First-principles data

B2GP-PLYP-D3(BJ)//ωB97X-D3(BJ) predicts that the gas-phase dissociative electron attachment e⁻ + AlOCl2 → AlCl2 + O⁻ (remark: not checked against measurements) has a 0 K thermochemical threshold energy of 3.11 eV.

B2GP-PLYP-D3(BJ)//ωB97X-D3(BJ) predicts that the gas-phase dissociative ionization e⁻ + ZrCp(OH)3 → Zr(OH)3 + Cp⁺ + 2 e⁻ (remark: not checked against measurements) has a 0 K thermochemical threshold energy of 12.24 eV.

ωB97M-V//ωB97X-D3(BJ) gives the gas-phase dissociative ionization e⁻ + EtOH → C2H5 + OH⁺ + 2 e⁻ (parent molecule: ethanol) a 0 K thermochemical threshold energy of 16.94 eV.

B2GP-PLYP-D3(BJ)//ωB97X-D3(BJ) predicts that the gas-phase dissociative electron attachment e⁻ + GeMe2 → GeMe + CH3⁻ (remark: not checked against measurements; a structure keeps a stray imaginary mode) has a 0 K thermochemical threshold energy of 2.73 eV.